At the SCAN+rVV10 level, VCr3Pt12 (Im-3m) (remark: doubtful: it includes the strain energy of another functional's geometry) shows an E_mix (ref. VPt3 and CrPt3, both Pm-3m) of -15.63 meV atom⁻¹.